r2SCAN with spin–orbit coupling gives electrons in cubic TiS2 (Fd-3m) (remark: The undoped crystal's own electrons and holes change the coefficient by 10 μV/K or more up to 10¹⁹ per cm³ at 300 K, up to 10²⁰ at 600 K and up to 10²⁰ at 900 K, and the second set's often at heavier doping and lower temperature too. Those values, of which some even have their sign reversed, hang on the gap, and on giving electrons and holes the same relaxation time. r2SCAN usually makes a gap too narrow. HSE06 gives these bands a gap of 0.23 eV) a Seebeck coefficient at 600 K and a carrier concentration of 1e+18 cm⁻³ of -3 μV/K, a Seebeck coefficient at 600 K and a carrier concentration of 1e+19 cm⁻³ of -15 μV/K, a Seebeck coefficient at 600 K and a carrier concentration of 1e+20 cm⁻³ of -94 μV/K and a Seebeck coefficient at 600 K and a carrier concentration of 1e+21 cm⁻³ of -68 μV/K.
HSE06 with spin–orbit coupling gives negative charge carriers (e⁻) in Ca1 Ge1 Se2 (#6) a Seebeck coefficient at 600 K and a carrier concentration of 1e+18 cm⁻³ of -470 μV/K, a Seebeck coefficient at 600 K and a carrier concentration of 1e+19 cm⁻³ of -277 μV/K and a Seebeck coefficient at 600 K and a carrier concentration of 1e+20 cm⁻³ of -116 μV/K.
r2SCAN with spin–orbit coupling gives hole transport in Ruddlesden–Popper NaPrTiO4 a Seebeck coefficient at 600 K and a carrier concentration of 1e+18 cm⁻³ of 837 μV/K, a Seebeck coefficient at 600 K and a carrier concentration of 1e+19 cm⁻³ of 638 μV/K, a Seebeck coefficient at 600 K and a carrier concentration of 1e+20 cm⁻³ of 440 μV/K and a Seebeck coefficient at 600 K and a carrier concentration of 1e+21 cm⁻³ of 244 μV/K.
HSE06 with spin–orbit coupling predicts that negative charge carriers (e⁻) in S2 Se1 Sn3 (#164) has a Seebeck coefficient at 600 K and a carrier concentration of 1e+18 cm⁻³ of -43 μV/K, a Seebeck coefficient at 600 K and a carrier concentration of 1e+19 cm⁻³ of -122 μV/K, a Seebeck coefficient at 600 K and a carrier concentration of 1e+20 cm⁻³ of -140 μV/K and a Seebeck coefficient at 600 K and a carrier concentration of 1e+21 cm⁻³ of -51 μV/K.
HSE06 with spin–orbit coupling predicts that electrons in Sc2GeO5 (C2/c) has a Seebeck coefficient at 600 K and a carrier concentration of 1e+18 cm⁻³ of -534 μV/K, a Seebeck coefficient at 600 K and a carrier concentration of 1e+19 cm⁻³ of -338 μV/K, a Seebeck coefficient at 600 K and a carrier concentration of 1e+20 cm⁻³ of -156 μV/K and a Seebeck coefficient at 600 K and a carrier concentration of 1e+21 cm⁻³ of -45 μV/K.
r2SCAN with spin–orbit coupling predicts that hole transport in double perovskite Ca2ScTaO6 has a Seebeck coefficient at 600 K and a carrier concentration of 1e+18 cm⁻³ of 853 μV/K, a Seebeck coefficient at 600 K and a carrier concentration of 1e+19 cm⁻³ of 654 μV/K, a Seebeck coefficient at 600 K and a carrier concentration of 1e+20 cm⁻³ of 457 μV/K and a Seebeck coefficient at 600 K and a carrier concentration of 1e+21 cm⁻³ of 268 μV/K.
HSE06 with spin–orbit coupling predicts that hole transport in Al2 Ge1 Te1 (#122) has a Seebeck coefficient at 600 K and a carrier concentration of 1e+18 cm⁻³ of 574 μV/K, a Seebeck coefficient at 600 K and a carrier concentration of 1e+19 cm⁻³ of 380 μV/K, a Seebeck coefficient at 600 K and a carrier concentration of 1e+20 cm⁻³ of 208 μV/K and a Seebeck coefficient at 600 K and a carrier concentration of 1e+21 cm⁻³ of 84 μV/K.
r2SCAN with spin–orbit coupling gives negative charge carriers (e⁻) in barium hexafluorosilicate (BaSiF6) (#166) a Seebeck coefficient at 600 K and a carrier concentration of 1e+18 cm⁻³ of -495 μV/K, a Seebeck coefficient at 600 K and a carrier concentration of 1e+19 cm⁻³ of -299 μV/K and a Seebeck coefficient at 600 K and a carrier concentration of 1e+20 cm⁻³ of -124 μV/K.
HSE06 with spin–orbit coupling predicts that holes in Sb3AsS6 (Pmc21) has a Seebeck coefficient at 600 K and a carrier concentration of 1e+18 cm⁻³ of 695 μV/K, a Seebeck coefficient at 600 K and a carrier concentration of 1e+19 cm⁻³ of 497 μV/K, a Seebeck coefficient at 600 K and a carrier concentration of 1e+20 cm⁻³ of 300 μV/K and a Seebeck coefficient at 600 K and a carrier concentration of 1e+21 cm⁻³ of 116 μV/K.
r2SCAN with spin–orbit coupling predicts that negative charge carriers (e⁻) in strontium zinc tungsten nitride SrZn2WN4 (#121) has a Seebeck coefficient at 600 K and a carrier concentration of 1e+18 cm⁻³ of -572 μV/K, a Seebeck coefficient at 600 K and a carrier concentration of 1e+19 cm⁻³ of -376 μV/K, a Seebeck coefficient at 600 K and a carrier concentration of 1e+20 cm⁻³ of -196 μV/K and a Seebeck coefficient at 600 K and a carrier concentration of 1e+21 cm⁻³ of -82 μV/K.
HSE06 with spin–orbit coupling gives hole transport in strontium magnesium phosphide SrMg2P2 (#164) a Seebeck coefficient at 600 K and a carrier concentration of 1e+18 cm⁻³ of 653 μV/K, a Seebeck coefficient at 600 K and a carrier concentration of 1e+19 cm⁻³ of 455 μV/K, a Seebeck coefficient at 600 K and a carrier concentration of 1e+20 cm⁻³ of 264 μV/K and a Seebeck coefficient at 600 K and a carrier concentration of 1e+21 cm⁻³ of 102 μV/K.
HSE06 with spin–orbit coupling predicts that hole transport in barium magnesium germanide BaMg4Ge3 (#123) has a Seebeck coefficient at 600 K and a carrier concentration of 1e+18 cm⁻³ of 37 μV/K, a Seebeck coefficient at 600 K and a carrier concentration of 1e+19 cm⁻³ of 41 μV/K, a Seebeck coefficient at 600 K and a carrier concentration of 1e+20 cm⁻³ of 69 μV/K and a Seebeck coefficient at 600 K and a carrier concentration of 1e+21 cm⁻³ of 85 μV/K.